Ir [Fm3̄m, cubic], type-B ledge (close-packed, with a triangular microfacet as its riser) on the (111)-oriented surface, unreconstructed, one layer high, from the vicinal (553) surface with terraces 10.2 Å wide | DFT (PBEsol) | E_step(unrelaxed) − E_step(relaxed) per step period: 198 meV | number of missing neighbors within 3.25 Å per step period, in excess of those of the terraces: 2 | translational period parallel to the ledge: 2.71 angstrom | step height: 2.21 angstrom
clean Ru(0001), tetrakis(dimethylamido)hafnium adsorbed on a full inhibitor layer of CF3COOH (bound by CF3COOH → C2O2F3* + ½ H2; 6.3 per nm²), less one molecule per cell,, 1.57 nm² cell | transition-state theory on optB88-vdW//r²SCAN+rVV10 (remark: not checked against measurements; the adsorbed precursor is ionized, so this holds only at about one per cell; with estimated vibrations) | molecular desorption activation energy from the local Arrhenius slope at 250 °C: 1.00 eV | log10 of the first-order rate constant for molecular desorption in s⁻¹ at 150 °C: 7.2 | log10 of the first-order rate constant for molecular desorption in s⁻¹ at 250 °C: 9.5 | log10 of the first-order rate constant for molecular desorption in s⁻¹ at 350 °C: 11.0
the reaction CHOH* → CH* + OH* on Si-terminated PtSi(011) (axes b < a < c) | harmonic transition-state theory on optB88-vdW//rev-vdW-DF2 (remark: the same calculation in rev-vdW-DF2 missed its lab check on barriers) | log10 of the rate constant of the forward reaction in s⁻¹ at 200 °C: 4.6 | log10 of the rate constant of the forward reaction in s⁻¹ at 300 °C: 5.9 | log10 of the rate constant of the forward reaction in s⁻¹ at 400 °C: 6.9
underdense amorphous InGaZnO₄ of density 5.24 g/cm³, O atom (bonded to 1 In, 1 Ga and 1 Zn; 2.74 Å from the defect) at interstitial H (charge -1; as H on metal; nearest metals Zn at 1.6 Å, In at 2.0 Å, Ga at 2.9 Å, Ga at 3.1 Å and In at 3.3 Å) | DFT (r2SCAN) (remark: not checked against measurements; a learned potential made the glass; usually not the lowest form at this charge; without the cell's charged background, about 0.2 eV higher per unit of positive charge; with the core hole its sign may differ) | ΔE_B(O 1s, initial state) with respect to the pristine-film O average: 0.10 eV | ΔE_B(O 1s, initial state) with respect to the same site in the defect-free cell: -0.19 eV
gaseous Si(NHSiMe3)⁻, triplet, anion of: (trimethylsilylamido)silicon | B2GP-PLYP-D3(BJ)//ωB97X-D3(BJ) (remark: the singlet is spin-contaminated, so the true gap may differ much; a ground state's spin is unsure) | S–T gap E_singlet − E_triplet (without ZPVE): 0.13 eV
CdHf [P4/nmm, tetragonal], r2SCAN structure | r²SCAN + Boltzmann transport with a constant mean free path (remark: not checked against measurements) | three-axis average of the transverse orbital MR at a field-mean free path product of 100 T nm: 0.97 % | three-axis average of the transverse orbital MR at a field-mean free path product of 1000 T nm: 40 % | longitudinal orbital MR (three-axis average, field × mean free path = 100 T nm): 0.56 % | longitudinal orbital MR (three-axis average, field × mean free path = 1000 T nm): 17 %
MoOBr₂(ads) → MoOBr(ads) + Br(ads) on Si-terminated Mo₃Si(110) | RPBE//rev-vdW-DF2 (remark: the top lies below the separated reactants or products) | intrinsic activation energy of the surface step, from the adsorbed reactant: -0.04 eV
α-cristobalite SiO₂(101) with 4.9 single Si-OH groups per nm², reaction O-H* + SiMe3(NC4H8) → O-SiMe2(NC4H8)* + CH4 (first ligand exchange), 1.63 nm² cell | HSE06-D3(BJ)//r²SCAN+rVV10 (remark: not checked against measurements) | energy of adsorption before reaction, with negative values for bound states: -1.07 eV | energy of reaction between isolated reactants and isolated products: -1.87 eV | reaction energy from separated reactants to separated products, best site found: -2.12 eV | E(adsorbed products) − E(separated reactants), before desorption: -2.06 eV | desorption energy of the gaseous product: 0.19 eV
pristine (100) surface of TiN, reaction GaMe3 → C3H8Ga* + H* (by C-H scission, with the H going to the surface's N; GaMe3 = trimethylgallium), 1.16 nm² cell, gas at 10 Pa | transition-state theory on rev-vdW-DF2//r²SCAN+rVV10 (remark: this method missed its lab check on sticking probabilities; with estimated vibrations) | base-10 logarithm of the unimolecular rate constant from the adsorbed state in s⁻¹ at 250 °C: 1.5
gaseous [Ga(SMe)3]2 | PBE0-D3(BJ) | shortest Ga-S bond length (center to ligand): 2.214 angstrom | maximum centre–ligand Ga–S bond distance: 2.395 angstrom | q(Ga) of the central atom, IAO: 0.40 e | Bader partial charge on the Ga centre: 1.31 e | spacing between the two central atoms: 3.190 angstrom
AlRu [Pm3̄m, cubic], surface step with line direction [11̄0] on the (110) plane, unreconstructed, one layer high, from the vicinal (2 2 -1) surface with terraces 6.0 Å wide, lowest-energy edge termination in PBEsol at midway chemical potentials, whose least coordinated atom is Al with 7 neighbours, with 0.5 more Al atoms per period than the crystal and its terraces would have | LDA on rescaled PBEsol geometries (remark: such dipoles came out smaller than the few measured ones) | step dipole per period along the edge (positive values lower the work function): 0.121 D
gaseous ReO(OMe), name: methoxooxorhenium | ωB97M-V without VV10//ωB97X-D3(BJ) (remark: not checked against measurements) | orientationally averaged static electronic polarizability: 10.2 Å3